1. (-111)-oriented monoclinic HfO2 after surface hydroxylation (2.3 × 10¹⁴ terminal and 2.3 × 10¹⁴ bridging OH groups/cm²), C atom (bonded to 3 H and C; 1.9 Å above the adsorbate-free surface's top heavy atom) of intact adsorbed ZnEt2, coverage 0.76 × 10¹⁴ cm⁻²: HSE06 ΔSCF on r2SCAN+rVV10 geometries (remark: its lab check passed, but had no case like this) C 1s core ionization energy (relative to the vacuum level of the surface with no adsorbate, calibrated using one experimental peak) 289.19 eV
2. α-quartz silicon(IV) oxide, complex of a Cu interstitial defect and O-site N (Cu(i)–N(O)), charge +1, spin 1/2, about C1 symmetry, nucleus: O with 2 Si at 1.67 to 1.68 Å and 1 Cu at 1.93 Å, 1.93 Å from the atom with the most spin: DD-PBE0 on HSE06 geometries Fermi contact hyperfine coupling a_iso of ¹⁷O -15.2 MHz, A_dip(¹⁷O) (A∥ = A_iso + 2A_dip) -3.86 MHz, CQ(¹⁷O) 5.05 MHz, net unpaired spin inside the atomic Voronoi polyhedron 0.015 electrons
3. an isolated pair of neutral Li and Co atoms, lowest electronic state found: scalar-relativistic r2SCAN ε_HOMO(R = 0.07 Å) -5.59 eV, ε_HOMO(R = 0.1 Å) -5.54 eV, ε_HOMO(R = 0.125 Å) -5.55 eV, ε_HOMO(R = 0.15 Å) -5.57 eV, ε_HOMO(R = 0.2 Å) -5.61 eV, ε_HOMO(R = 0.25 Å) -5.68 eV
4. theta-Al2O3 (C2/m), vacancy of O, charge +1, spin 1/2, on the O site with 3 Al at a mean 1.83 Å, about Cs symmetry, nucleus: O with 3 Al at 1.74 to 1.89 Å, 1.74 Å from the atom with the most spin, mean of 2 alike: hybrid DFT (HSE06) (remark: this charge is never the stable one) p-projected spin magnetization within the atom's PAW sphere 0.027 electrons
5. a-TiO2 with an OH site density of 4.1 sites/nm², reaction [C5H7O2]* + MoCl5 → Cl* + [C5H7O2]MoCl4* at a full inhibitor layer of acetylacetone (enol) (bound by Hacac + OH* → C5H7O2* + H2O; 2.0 per nm²), in-plane cell area 1.46 nm²: rev-vdW-DF2//r2SCAN+rVV10 (remark: not checked against measurements; in the adsorbed product the ligand only bridges to the surface; one patch of a glass that a learned potential made) ΔE_rxn (separated reactants → adsorbed products) -0.90 eV
6. bare Mo(110) slab, C atom (bonded to H and 2 C, and to Mo of the surface; C-C 1.43 to 1.46 Å, C-surface Mo 2.21 Å; one of 3 alike) of intact adsorbed benzene, coverage 0.89 × 10¹⁴ cm⁻²: r2SCAN+rVV10 interatomic distance between bonded C and H atoms 1.08 Å, height along the surface normal, measured from the adsorbate-free slab's topmost heavy atom 2.3 Å
7. aqueous cleavage of the Si-Si bond of SiH(OH)-SiH2 in the ring SiH(OH)(SiH2)4 (a cluster model of amorphous silicon) by HF2⁻, 1 M etchant, 3 more waters treated explicitly, associative channel: r2SCAN-D4/SMD//B3LYP-D4 (remark: this method missed its lab check) G_rel of the product complex (25 °C, reference: infinitely separated reactants) -101.4 kJ/mol
8. *Al(C2H5)Cl → *Al(C2H5) + *Cl on the Al/Rh-terminated RhAl(110) facet: harmonic transition-state theory on r2SCAN+rVV10//rev-vdW-DF2 (remark: the same calculation in rev-vdW-DF2 missed its lab check on barriers) log10 of the rate constant of the forward reaction in s⁻¹ at 200 °C 12.4, log10 of the rate constant of the forward reaction in s⁻¹ at 300 °C 12.5, log10 of the rate constant of the forward reaction in s⁻¹ at 400 °C 12.5, log10 of the reverse rate constant in s⁻¹ at 300 °C, per site at unit coverages 11.5
9. CuNiSb2 (P-3m1, #164), r2SCAN-relaxed structure: LAK specific Sharvin conductance, (0001) plane 0.536 ×10¹⁵ S/m², specific Sharvin conductance, (10-10) plane 0.664 ×10¹⁵ S/m², specific Sharvin conductance, (11-20) plane 0.672 ×10¹⁵ S/m², specific Sharvin conductance, (10-11) plane 0.609 ×10¹⁵ S/m²
10. interstitial H in amorphous In-Ga-Zn oxide (In:Ga:Zn = 3:1:2), 168-atom sample no. 2: DFT (r2SCAN) (remark: a learned potential made the glass; the activation energy is too high, to judge by measurements) minimax barrier for long-range diffusion starting at the lowest-energy site, charge state +1 1.62 eV
11. a-SiOC (9 at.% C, H-free, Si42C10O64 supercell), reaction Si-O + NH3 → Si-NH2 + H-O of one molecule with one Si-O bond, for one 1.67 Å Si–O bond chosen for its low-energy transition state, attacked Si coordinated by 4 O, leaving O by 2 Si, Si–O–Si angle 158°: rev-vdW-DF2 on r2SCAN+rVV10 geometries (remark: not checked against measurements; the glass is a bond-switching model; other bonds change too) reactant complex energy with respect to the isolated molecule and the empty glass -1.12 eV
12. Be-doped InP (F-43m, 3.1×10²⁰ cm⁻³, 1.56% of In sites substituted), ordered neutral dopants, r2SCAN+rVV10 lattice parameters of the pristine host, spin-orbit coupling neglected: TASK on r2SCAN geometries (remark: the same calculation in HSE06 missed its lab check) computed shift in bandgap energy from the undoped to the doped crystal (host-like band edges) -0.003 eV
13. monoclinic InGaZnO4 (indium gallium zinc oxide) (P2/m), substitutional Tc on the Ga site, with its cations ordered, in its lowest form at each charge: DFT (r2SCAN) (remark: the supercell may bias an open shell's anisotropy; not checked against measurements) algebraically smallest eigenvalue of Pij, the elastic dipole tensor, in the +1 charge state with EF at the valence-band edge (positive if the crystal expands) 3.8 eV, middle principal elastic dipole moment at charge +1, Fermi level at VBM (sign convention: positive expands the crystal) 8.8 eV, highest principal component of the elastic dipole tensor, P_max (charge state +1, Fermi level at the valence band maximum, positive for expansion of the host) 10.9 eV
14. amorphous Ga2O3, O atom (bonded to 4 Ga; 3.92 Å from the defect) at an O vacancy holding one H (charge +1; as H on metal; the missing O was bonded to 4 Ga; nearest metals Ga at 1.8 Å, Ga at 2.1 Å, Ga at 2.2 Å, Ga at 2.3 Å and Ga at 3.4 Å): DFT (r2SCAN) (remark: such values missed their lab check; a learned potential made the glass; the sign means little, as η is near 1) ¹⁷O quadrupolar coupling constant C_Q 2.08 MHz, asymmetry parameter of the nuclear quadrupole interaction 0.99
15. reaction NiCp(NO)* → Ni(cyclo[CCHCHCHCH])(NO)* + H* on Al/Ni-terminated NiAl(110): RPBE//rev-vdW-DF2 (remark: this method puts whole depositions too far uphill) energy of reaction with all species adsorbed separately 0.89 eV
16. diamond cubic elemental silicon, substitutional Br (Br(Si)), defects of charge +1, ignoring scattering from mobile carriers: HSE06 (partly with r2SCAN force constants) + T-matrix and Boltzmann transport (remark: the same calculation in r2SCAN missed its lab check on dopants that give free carriers; rough, as its electronic state depends on the k-points) defect concentration nd that lowers κL by 10% at 300 K 2e+18 cm^-3, defect concentration nd that lowers κL by 50% at 300 K 4.4e+19 cm^-3
17. Br-loss channel forming SiClI2⁻ in DEA to gaseous SiClBrI2: B2GP-PLYP-D3(BJ)//ωB97X-D3(BJ) (remark: not checked against measurements) thermodynamic threshold energy at 0 K 0.55 eV
18. amorphous In-Ga-Zn-O (In:Ga:Zn = 1:3:2), O atom (bonded to 1 Ga and 2 Zn; 2.91 Å from the defect) at an O vacancy (charge +2; the missing O was bonded to 1 In and 3 Ga; nearest metals Ga at 2.2 Å, In at 2.3 Å, Ga at 2.5 Å, Ga at 2.6 Å and Ga at 3.0 Å): DFT (r2SCAN) (remark: such values missed their lab check; a learned potential made the glass; the sign means little, as η is near 1) ¹⁷O quadrupolar coupling constant C_Q 4.29 MHz, asymmetry parameter of the nuclear quadrupole interaction 0.94
19. NSi2H6⁺ (rearranged structure) + SiH3⁻ ion-pair channel of electron collisions with SiH3(NSi2H6) in the gas phase: B2GP-PLYP-D3(BJ)//ωB97X-D3(BJ) (remark: not checked against measurements) thermodynamic threshold energy at 0 K 9.15 eV
20. As_Se point defect in suspended monolayer 2H-MoSe2: r2SCAN+rVV10 (remark: not checked against measurements) E_f (q = 0) vs. solid As and solid Se 1.76 eV
21. gaseous Si(OMe)3(O2CH)⁻, doublet, anion of: (formato)trimethoxysilane: ωB97X-D3(BJ) (remark: the ion is at best metastable) minimum center–ligand bond length r(Si–O) 1.678 Å, longest Si–O distance from the central atom to a ligand 1.837 Å, smallest O–Si–O valence angle 74 deg, largest O–Si–O bond angle 167 deg
22. Pt (platinum) (Fm-3m, #225), adsorbed S* on the (111) facet, non-reconstructed (332) vicinal, 12.8 Å terraces between close-packed type-B steps with triangular microfacets, S binding to 2 Pt on the step edge and 1 at the step bottom, S–S spacing 8.3 Å along the step: DFT (PBEsol) (remark: not checked against measurements; on a coarse k-mesh; may be a saddle) E − E(most stable step site) 0.41 eV
23. clean Ge(001)-2×1, with its top layer of Si, reaction Si2H6(g) → SiH3* + SiH3* (dissociative adsorption; the two halves go to the two atoms of one dimer) at whichever two nearby dimer atoms give the lowest path (bare Si and bare Si), 2.56 nm² cell: RPBE//r2SCAN+rVV10 (remark: r2SCAN+rVV10 missed its lab check on barriers; a lower path may exist) activation energy from the adsorbed state 0.52 eV, transition-state energy relative to the separated reactants 0.72 eV, backward reaction barrier 2.47 eV, effective energy barrier (largest climb from any state to any later state on the path) 0.72 eV
24. wurtzite zinc monoxide, Zn-site Mo (Mo(Zn)), in the q = +4 charge state: hybrid DFT (HSE06) (remark: rough, as an atom is too loosely held to be harmonic) Mo–O stretching force constant for the nearest O atom 32.0 eV/Å², Mo–O stretching force constant for the 2nd to 4th nearest O atoms 30.0 eV/Å²
25. gaseous (SiMe2O)3, name: hexamethylcyclotrisiloxane: binary-encounter-Bethe (BEB) theory on Hartree-Fock orbitals with an ωB97M-V threshold (remark: not checked against measurements) total cross section for ionization by electron impact at 10 eV 0.0357 Å², total cross section for ionization by electron impact at 12 eV 0.355 Å², total cross section for ionization by electron impact at 15 eV 1.79 Å², total cross section for ionization by electron impact at 20 eV 8.09 Å², total cross section for ionization by electron impact at 30 eV 17.7 Å², total cross section for ionization by electron impact at 50 eV 26.2 Å²
26. β-trisilicon tetranitride (P63/m, #176), complex of an O interstitial defect and N-site O (O(i)–O(N)), charge -1, Cs symmetry, atom: the defect's O with the longer distance to its nearest Si, with 2 Si as neighbours: DFT (r2SCAN) (remark: the structure may be metastable in r2SCAN) largest wavenumber from the one-atom partial Hessian (rest of the lattice frozen) 874 cm-1, Einstein-oscillator wavenumber ν̃_E for one atom vibrating along its second-stiffest axis in an otherwise rigid lattice 521 cm-1, lowest vibrational wavenumber from the single-atom partial Hessian (all other atoms frozen) 363 cm-1
27. amorphous In-Zn oxide (In:Zn = 1:1), O atom (bonded to 2 In and 3 Zn; to 2 In and 2 Zn without the defect; 3.15 Å from the defect) at interstitial H (charge -1; as a hydroxyl; nearest metals Zn at 2.3 Å, In at 2.5 Å, In at 2.6 Å, In at 2.8 Å and In at 2.8 Å): DFT (r2SCAN) (remark: such values missed their lab check; a learned potential made the glass; metals trap two of the electrons, and in HSE06 such forms are almost never as stable as charge +1; includes a lasting rearrangement of the glass) ¹⁷O quadrupolar coupling constant C_Q -2.56 MHz, asymmetry parameter of the nuclear quadrupole interaction 0.18
28. Hf(NH2)I on the Hf/N-terminated (100) surface of HfN: rev-vdW-DF2 (remark: the program warned about an electronic state) N–H bond length in the adsorbate 1.03 Å
29. an O vacancy with added H near the interface of amorphous HfO2 on amorphous SiO2, 1.2 Å into the amorphous HfO2 from interface 1: DFT (r2SCAN) (remark: one site in one model; shallow levels aren't counted; the passivant doesn't stay bonded at the defect; includes a wider rearrangement of the stack; its rebonding leaves an atom further out short of a bond; its depth differs with its charge) most stable defect charge state with the Fermi energy at the amorphous HfO2 valence-band edge 3 e, charge state of lowest formation energy at the conduction band minimum of amorphous HfO2 -1 e
30. polar o-phase (Pca21) ZrO2 (001) film with 6 layers of metal ions and vacuum on both sides, polar c axis, Cl⁻ adsorption on the positive face and H⁺ adsorption on the negative face, 1 of each per 27 Å² surface cell: HSE06 on r2SCAN+rVV10 geometries (remark: not checked against measurements; sensitive to the arrangement of H) vacuum level of the positively polarized surface relative to the negatively polarized surface 0.33 eV
31. pair of neutral Y and Cd atoms in vacuum, lowest-lying state found, measured from the free-atom dissociation limit: scalar-relativistic CCSD(T) (remark: not checked against measurements; less sure, as one determinant describes the pair poorly) potential energy of interaction with the atoms 2.4 Å apart 1.459 eV
32. H interstitial near the amorphous Al2O3/amorphous SiO2 interface, 2.5 Å deep in the amorphous Al2O3 measured from interface #2, number of bonds: 1 to O for charge +1 e, 2 to Al for charge -1 e: hybrid DFT (HSE06) (remark: one site in one model; its depth differs with its charge; this method missed its lab check; includes rebonding) ΔQ between the relaxed geometries of charge states +1 and -1 11.8 amu^½ Å